rev-vdW-DF2 gives the band of the C-H stretch of CH2 bonded to C and N (the higher in wavenumber of 2 such; one mode per cell) at the reacting site after the step O-H* + Hf(NEtMe)4 → O-Hf(NEtMe)3* + HNEtMe on Si(100)-(2×1) with 0.5 ML OH and 0.5 ML H (one of each on every dimer, OH all on one side of the row) (cell area 1.2 nm²) (remark: the product may have lower forms) a mean bond distance of the stretching bonds of 1.107 Å.
transition-state theory on ωB97M-V//r2SCAN+rVV10 gives the reaction O-H* + MoO2Br2 → O-MoOBr2(OH)* on amorphous Ta2O5 with 4.7 OH per 100 Å² of surface (1.27 nm² periodic slab, gas held at 10 Pa) (remark: r2SCAN+rVV10 missed its lab check on sticking probabilities; a higher saddle may lie on the way; includes a surface proton's move; one patch of a glass that a learned potential made; other bonds change too; the product can fall back, so it assumes a further step that takes 1 s; the slab has a lower form; with estimated vibrations) a log₁₀ of the net reaction rate per surface site (s⁻¹) at 150 °C, side reactions ignored of 0.0, a log₁₀ of the net reaction rate per surface site (s⁻¹) at 250 °C, side reactions ignored of -1.6, a log₁₀ of the net reaction rate per surface site (s⁻¹) at 350 °C, side reactions ignored of -3.6 and a log₁₀ of the net reaction rate per surface site (s⁻¹) at 450 °C, side reactions ignored of -5.0.
transition-state theory on rev-vdW-DF2//r2SCAN+rVV10 (no better than guessing on published processes) predicts that the initial uptake of HfCl4 after the inhibitor acetic acid (100 Pa; a full layer wherever it stays) on a-MoO3 (4.1 OH/nm², model of Mo native oxide) vs. a-SiO2 (4.1 OH/nm²) (partial pressure of the precursor: 10 Pa) (remark: this method missed its lab check on sticking probabilities; first steps on ideal surfaces, not a film's selectivity; one patch of a glass that a learned potential made; the limits are for a further step that takes 1 s or no time; the slab has a lower form; this approach missed its lab check on selectivity; uptake on SiO2 may be too low; uptake on oxidised Mo is rough) has a lower bound of log10 of the oxidized-Mo-to-SiO2 uptake-rate ratio at 150 °C of -0.9 and an upper end of the estimated range of log10 of the oxidized Mo to SiO2 uptake rate ratio at 150 °C of 3.3.
r2SCAN predicts that the O atom (of those within 4 Å) whose 1s level changes most at an O vacancy (charge 0) in glassy Ga2O3 (remark: such values missed their lab check; a learned potential made the glass; some sites include a lasting rearrangement of the glass) has an unsigned ¹⁷O QCC (C_Q), avg. of 17 sites of 5.36 MHz, a lower end of the range of ¹⁷O C_Q magnitudes across 17 sites of 3.36 MHz, a greatest magnitude of C_Q = e²qQ/h for ¹⁷O among 17 sites of 7.29 MHz, a 1σ scatter of absolute ¹⁷O C_Q values over 17 sites of 1.04 MHz, a size of the quadrupole coupling C_Q of ¹⁷O (mean over the 12 sites where it's bonded to 3 Ga) of 5.85 MHz and a size of the quadrupole coupling C_Q of ¹⁷O (mean over the 3 sites where it's bonded to 4 Ga) of 3.68 MHz.
PBEsol on r2SCAN geometries predicts that Al interstitial in a-GeO2 (charge state +3, EF at midgap, averaged over the lowest-energy site of each cell) (remark: not checked against measurements; a learned potential made the glass) has an E_sol (ref. bulk Al) of -2.28 eV and a solution energy relative to a free aluminum atom of -6.09 eV.
PBEsol on r2SCAN geometries gives Au dissolved in TiC (space group Fm-3m, #225) (rich limits from the elemental reference phases or the onset of spontaneous vacancy formation, neglecting secondary compound phases) (remark: not checked against measurements) an equilibrium activation energy for diffusion by the interstitial mechanism, relative to its most stable site (Ti-rich limit) of 7.66 eV and an equilibrium activation energy for diffusion by the interstitial mechanism, relative to its most stable site (C-rich limit) of 7.00 eV.
ωB97M-V//ωB97X-D3(BJ) gives the reaction SiHBr2⁺(g) → SiHBr⁺(g) + Br(g) (remark: not checked against measurements) a dissociation energy at 0 K of 3.93 eV.
HSE06 predicts that wurtzite AlN with Zn on 25% of the cation sites and Si on 25% of the cation sites (stress-free, one quasi-random Al24Zn12Si12N48 cell) has a longitudinal wave velocity along the c axis at constant electric displacement of 10.00 km/s.
transition-state theory on rev-vdW-DF2//r2SCAN+rVV10 (no better than guessing on published processes) predicts that the initial uptake of dicarbonyl(methylcyclopentadienyl)(nitrosyl)molybdenum with no inhibitor on 2×1 reconstruction of Si(100) saturated with one H per dimer atom, compared against amorphous SiO2 carrying 4.1 OH per nm² (partial pressure of the precursor: 10 Pa) (remark: this method missed its lab check on sticking probabilities; first steps on ideal surfaces, not a film's selectivity; one patch of a glass that a learned potential made; the slab has a lower form; this approach missed its lab check on selectivity) has a log10(uptake rate on H-terminated Si / uptake rate on SiO2) at 150 °C of -2.1, a log10(uptake rate on H-terminated Si / uptake rate on SiO2) at 250 °C of -1.7 and a log10(uptake rate on H-terminated Si / uptake rate on SiO2) at 350 °C of -1.4.
PBEsol with a finer k-mesh on r2SCAN+rVV10 geometries predicts that a zero-bias junction of FE HfO2(001) (Pca2_1) with C-terminated TaC(111) on both sides (8 cation planes thick, rock-salt TaC strained to fit the film, single domain, polarization counted from cubic fluorite) (remark: the same calculation in r2SCAN+rVV10 missed its lab check; an electrode reconstructed; an interface reacted; includes any change in the interface's bonding) has a switching-induced shift of the electron injection barrier (P away from minus toward the electrode) of -0.40 eV.
transition-state theory with Eckart tunneling on CCSD(T)//ωB97X-D3(BJ) (ωB97X-V for some structures) predicts that the gas-phase protolysis MoF6 + HCOOH → Mo(HCOO)F5 + HF (remark: the same calculation in ωB97M-V missed its lab check on rates; its basis overbinds saddles with such heavy atoms, so the barrier is probably too low) has a log10 k_HPL at 100 °C (k in cm³/molecule/s) of -20.0, a log10 k_HPL at 200 °C (k in cm³/molecule/s) of -18.7, a log10 k_HPL at 300 °C (k in cm³/molecule/s) of -17.8 and a log10 k_HPL at 400 °C (k in cm³/molecule/s) of -17.2.
HSE06 on r2SCAN+rVV10 geometries predicts that a parallel bilayer of MoS2 in AbA BcB stacking (at -2% biaxial strain, sites lettered from the bottom, anions in capitals) (remark: not checked against measurements) has a calculated electronic band gap of 2.1 eV.
PBEsol on r2SCAN geometries predicts that the model's 12 N atoms bonded to five Ti and one Hf in the electrode in a stack of monoclinic HfO2(010) between TiN(001) electrodes (remark: atoms' shifts narrowly missed their lab check; one small model of the interface; the stack has a lower, rebuilt form) has a mean N 1s binding energy minus its electrode-interior mean in the initial-state picture of -0.03 eV, a lowest N 1s binding energy shift in the initial-state approximation, relative to the average binding energy in the electrode interior of -0.20 eV and a maximum initial-state N 1s core-level shift relative to the mean line inside the electrode of 0.12 eV.
harmonic transition-state theory on r2SCAN+rVV10//rev-vdW-DF2 predicts that the reaction BH2N(C(CH3)(NCH(CH3)2))(CH(CH3)2)* → BHN(C(CH3)(NCH(CH3)2))(CH(CH3)2)* + H* on Cu(111) (remark: the same calculation in rev-vdW-DF2 missed its lab check on barriers) has a log10(kf/s⁻¹) at 200 °C of 7.7, a log10(kf/s⁻¹) at 300 °C of 8.7, a log10(kf/s⁻¹) at 400 °C of 9.4, a base-10 logarithm of the per-site reverse rate constant in s⁻¹ at 300 °C and unit coverages of 10.4 and a base-10 logarithm of the reactive sticking coefficient at 300 °C of 0.0.
RPBE//r2SCAN+rVV10 predicts that the reaction Ta(NMe2)5 → C10H29N5Ta* + H* (by C-H scission, with the H going to the surface's N; Ta(NMe2)5 = pentakis(dimethylamido)tantalum) on bare TiN(100) slab (1.16 nm² supercell) (remark: r2SCAN+rVV10 missed its lab check on barriers; crowded by its periodic images) has an activation barrier relative to the adsorbed state of 1.16 eV and a saddle-point energy relative to the isolated reactants of 3.49 eV.
PW6B95-D3(BJ)//ωB97X-D3(BJ) predicts that a ligand-exchange intermediate for RuOF4(g) + AlCl3(g) → RuOClF3(g) + AlCl2F(g) (singlet state, old and new bonds both present) (remark: not checked against measurements) has an enthalpy at 298 K with respect to the infinitely separated reactants of -120.4 kJ mol⁻¹.